Within DD-r2SCANH with spin-orbit coupling, hexagonal CaSn3O4 (P-62c, no. 190) is found to have an excess of the least direct gap over the band gap by DD-r2SCANH of 0.01 eV.
Within DD-r2SCANH with spin-orbit coupling, tetragonal Ba3SiO5 (I4/mcm, no. 140) is found to have an excess of the least direct gap over the band gap by DD-r2SCANH of 0.03 eV.
Ti4SnO10 (P-1) was studied in DD-r2SCANH with spin-orbit coupling, where its excess of the least direct gap over the band gap by DD-r2SCANH equals 0.00 eV.
Si2ON2 (Cmc21) was studied in DD-r2SCANH, where its excess of the least direct gap over the band gap by DD-r2SCANH equals 0.00 eV.